DFT (r2SCAN) predicts that ZrRuGa in P-62m, #189 has a number of electrons in occupied 4p states per Ga atom of 2.2 and an occupied Ga 4p band centre relative to EF of -2.84 eV.